Computed values

Formula; Case; Theory; Remark; log10(kf/s⁻¹) at 250 °C
bare (111) face of copper; "reaction C4H7O2* → C4H7O* + O* at a full inhibitor layer of butanoic acid (bound by nPrCOOH → C4H7O2* + ½ H2; 6.1 per nm²), 1.48 nm² cell"; transition-state theory on optB88-vdW//r2SCAN+rVV10; "r2SCAN+rVV10 missed its lab check on layers' densities and losses; with estimated vibrations"; -7.6
pristine (100) surface of TiN; "reaction C2H5O* → C2H4O + H* at a full inhibitor layer of ethanol (bound by EtOH → C2H5O* + ½ H2; 6.7 per nm²), 1.78 nm² cell"; transition-state theory on rev-vdW-DF2//r2SCAN+rVV10; "r2SCAN+rVV10 missed its lab check on layers' densities and losses; a structure isn't fully relaxed; an approximate top, which may be no true saddle; the reference surface relaxed to a lower form; the saddle may be that of another motion; with estimated vibrations"; -11.9